Ni6NbSc (Pmm2) was studied in RPBE, where its ΔE_H (RPBE) equals -0.547 eV and its H adsorption energy minus CO adsorption energy (RPBE) equals 1.07 eV. Within RPBE, the (20-1) surface of monoclinic NbTe2 (C2/m) is found to have a ΔE_H (RPBE) of 0.40 eV. Within RPBE, the (100) face of C8F8 (I41/a) is found to have a ΔE_H (RPBE) of 0.99 eV. Within RPBE, Pt4YCa3 (I4/mmm) is found to have a ΔE_H (RPBE) of -0.33 eV.